Calculated properties

compound & symmetry & functional & result \\
\hline
SrCaNb$_2$O$_6$ & Pmn2$_1$, #31 & DFT-LDA & density of states within about 0.4 eV of the Fermi level 0.297 states/eV per atom \\
PbMgSeTe & P4mm, #99 & DFT (r2SCAN) & volume 28.9 Å³/atom \\